Computed values

| compound | case | method | remark | E_final − E_initial (relaxed slab + outgoing species at rest vs. untouched slab + free projectile) [eV] |
|---|---|---|---|---|
| bare Si(100)-p(2×2) surface with asymmetric dimers | one impact of a neutral 50 eV Ar atom, incident at 75° from the normal, on a line that passes 0.90 Å from Si at the top and 1.96 Å from Si 0.7 Å below the top, slab at 0 K | PBEsol on r2SCAN geometries | not checked against measurements; one trajectory, not a mean; too near zero to tell its sign | 0.08 |